{"compound": "epsilon-Bi2O3", "space_group": "Pccn, #56", "system": "-1.5% biaxial strain in the (100) plane", "method": "MACE-MPA-0 (machine-learned potential)", "remark": "doubtful: it relaxed to a cell whose proportions differ from the given one's by over 8%", "energy relative to the unstrained cell [meV/atom]": 1.618, "mean in-plane stress, positive in tension [GPa]": -0.808}
{"compound": "monoclinic CsF8P2Rb", "space_group": "C2, #5", "method": "PBEsol", "remark": "doubtful", "lattice constant b [Å]": 4.937, "lattice constant c [Å]": 8.569}
{"compound": "tetragonal P4Pd2Sr", "space_group": "I4/mmm, #139", "method": "PET-MAD-S 1.6 (machine-learned potential)", "formation energy [eV/atom]": -0.69}
{"compound": "Si3C", "space_group": "P-3m1", "system": "+3% uniaxial strain along [11-20]", "method": "PBEsol", "density of states within about 0.2 eV of the Fermi level [states/eV per atom]": 0.198, "energy relative to the unstrained cell [meV/atom]": 5.308, "uniaxial stress, positive in tension [GPa]": 4.027}
{"compound": "hexagonal AlB2N3", "space_group": "P63mc, #186", "system": "-1% biaxial strain in the (0001) plane", "method": "PBEsol", "energy relative to the unstrained cell [meV/atom]": 3.432, "mean in-plane stress, positive in tension [GPa]": -7.230}
{"compound": "orthorhombic Fe3Ga", "space_group": "Immm, #71", "system": "-1% uniaxial strain along [010]", "method": "LDA", "theoretical band gap [eV]": 0.00}
{"compound": "LuO3", "space_group": "Cmcm", "system": "+1% biaxial strain in the (001) plane", "method": "r²SCAN", "lowest optical phonon at the zone centre (negative if imaginary) [cm⁻¹]": -271.9}
{"compound": "cubic CrMn2Ni", "space_group": "Fm-3m, #225", "method": "PBEsol", "remark": "doubtful", "lowest optical phonon at the zone centre (negative if imaginary) [cm⁻¹]": 227.3}
{"compound": "orthorhombic CdHf2N", "space_group": "Cmcm, #63", "method": "optB88-vdW", "volume [Å³/atom]": 16.6}
{"compound": "tetragonal Be2STe", "space_group": "I-42d, #122", "system": "+3.6% biaxial strain in the (001) plane, other dimensions held", "method": "PBEsol+D3", "theoretical smallest direct gap [eV]": 3.478}
{"compound": "monoclinic GaS4Sb3Te2", "space_group": "Cm, #8", "system": "on the lattice of In3GaS4Te2", "method": "r²SCAN", "mean distance to the nearest neighbour [Å]": 2.479, "mean distance from the Sb site to its 4 nearest neighbours [Å]": 2.790}
{"compound": "orthorhombic As3GaIn3Sb", "space_group": "Amm2, #38", "method": "PBEsol", "lowest optical phonon at the zone centre (negative if imaginary) [cm⁻¹]": 38.99}
{"compound": "rhombohedral Ag2Cl6Zr", "space_group": "R-3, #148", "system": "+2% biaxial strain in the (0001) plane, other dimensions held", "method": "r2SCAN+D3(BJ)", "lowest optical phonon at the zone centre (negative if imaginary) [cm⁻¹]": 29.99}
{"compound": "BSF", "space_group": "R3m", "method": "LDA", "remark": "doubtful: it includes the strain energy of another functional's geometry", "formation energy [eV/atom]": -1.65}
{"compound": "spinel MgO4Ti2", "method": "PET-MAD-S 1.6 (machine-learned potential)", "lowest optical phonon at the zone centre (negative if imaginary) [cm⁻¹]": 145.2}
{"compound": "orthorhombic BaBr2O4", "space_group": "Ccce, #68", "method": "SevenNet-l3i5 (machine-learned potential)", "formation energy [eV/atom]": -0.81}
{"compound": "tetragonal AlCu2LaMg", "space_group": "I-4m2, #119", "method": "r²SCAN", "lowest optical phonon at the zone centre (negative if imaginary) [cm⁻¹]": 103.3}
{"compound": "tetragonal Li2O", "space_group": "P42/mnm, #136", "system": "+3% biaxial strain in the (001) plane, other dimensions held", "method": "LDA", "energy relative to the unstrained cell [meV/atom]": 7.564, "mean in-plane stress, positive in tension [GPa]": 4.205}
{"compound": "cubic AuLiMgZr", "space_group": "F-43m, #216", "method": "r2SCANh", "theoretical band gap [eV]": 0.83}
{"compound": "ZnGeO3", "space_group": "Amm2", "method": "vdW-DF-cx", "volume [Å³/atom]": 14.3}
{"compound": "orthorhombic Hf2InNb", "space_group": "Cmmm, #65", "method": "r2SCAN+rVV10", "volume [Å³/atom]": 20.6}
{"compound": "monoclinic AlLi2S2Se2Y", "space_group": "C2, #5", "method": "r²SCAN", "volume [Å³/atom]": 23.9}
{"compound": "orthorhombic As2Ca2Zn", "space_group": "Cmc21, #36", "method": "PBEsol", "formation energy [eV/atom]": -0.99}
{"compound": "Hf2ZrVN2", "space_group": "Pm", "method": "HSE06", "theoretical band gap [eV]": 0.00}